## La2PtAs2 (P63/mmc), P substituting for As (6-fold site), 1 in 12
hybrid DFT (HSE06) results
substitutional energy: 0.1 eV